Crystal; Space group; System; Method; Remark; Result
LaV2Si2C; P4/mmm; Va(C)[0], 24-atom cell, from the pure elements; HSE06; doubtful: it includes the strain energy of another functional's geometry; energy of formation 1.08 eV
Hf6CN5; R-3; P(N) (site 1 of 3), 1 in 20; r2SCAN; doubtful; substitutional energy 3.24 eV
VSn2TaTe8; P2/m; -; r2SCAN+D3(BJ); -; enthalpy of formation -0.27 eV/atom
YScGa; P4/nmm; -; PBEsol; -; wavenumber of the lowest-lying optical phonon at the Brillouin zone centre (negative if imaginary) 32.05 cm⁻¹